Simulation summary

When Ca6N2BiSb (Fm-3m, cubic) is calculated with optB88-vdW, the longitudinal speed of sound in a polycrystal is 5.392 km/s, the transverse speed of sound in a polycrystal is 3.405 km/s and the elastic Debye temperature is 390.4 K.
We ran PBEsol on SnCdSeTe (R3m, rhombohedral) and found that its formation energy is -0.35 eV per atom.
When a neutral In vacancy defect (VIn) in InAlSc2N4 (Pmm2, orthorhombic) (-1.6% biaxial strain in the (001) plane of the ordered structure, 32-atom supercell, referenced to the pure elements) is calculated with PBEsol, the formation energy is 4.36 eV.
When P-site Se (SeP) (site 5 of 5) in In6P5As (P3m1, trigonal) (on 1 of 15 sublattice sites) is calculated with PET-OMAD-S (machine-learned potential), the substitution energy is -0.43 eV.